First-principles data

## MnP-type PdGe (Pnma), dilute Cr solute
r²SCAN results
heat of solution of Cr: 0.24 eV
heat of solution of Cr at saturation: 0.26 eV
change of volume by one atom of Cr: -0.9 Å³